4H-SiC [#186], phosphorus–carbon defect pair (P_Si–C_i), 4H polytype, charge 0, Cs symmetry, atom: the defect's C, with 1 C, 1 P and 3 Si as neighbours
functional: DFT (r2SCAN)
on-site force constant along the stiffest axis (all other atoms fixed): 65.7 eV/Å²
self-force constant along the middle principal axis with the rest of the lattice frozen: 26.3 eV/Å²
minimum principal value of the onsite force-constant tensor Φii (all other atoms clamped): 6.30 eV/Å²

diamond cubic Si [Fd-3m], C on Si's site next to interstitial Cr, charge 0, Cs symmetry, atom: the defect's C, with 3 Si and 1 Cr as neighbours
functional: DFT (r2SCAN)
remark: further local modes may be missing
on-site force constant along the stiffest axis (all other atoms fixed): 20.3 eV/Å²
self-force constant along the middle principal axis with the rest of the lattice frozen: 14.8 eV/Å²
minimum principal value of the onsite force-constant tensor Φii (all other atoms clamped): 6.54 eV/Å²

alpha-quartz SiO2, boron–carbon defect pair (BSi–CO), charge +1, C1 symmetry, atom: the defect's B, with 2 O and 1 C as neighbours
functional: DFT (r2SCAN)
on-site force constant along the stiffest axis (all other atoms fixed): 59.7 eV/Å²
self-force constant along the middle principal axis with the rest of the lattice frozen: 43.2 eV/Å²
minimum principal value of the onsite force-constant tensor Φii (all other atoms clamped): 15.1 eV/Å²